With MACE-MPA-0 (machine-learned potential), we obtain for Al3CuPtIr (P4mm) a wavenumber of the lowest-lying optical phonon at the Brillouin zone centre (negative if imaginary) of 63.50 cm⁻¹.
With PET-OMat-S (machine-learned potential), we obtain for AlCo2Gd2As (P4mm) a wavenumber of the lowest-lying optical phonon at the Brillouin zone centre (negative if imaginary) of 79.72 cm⁻¹.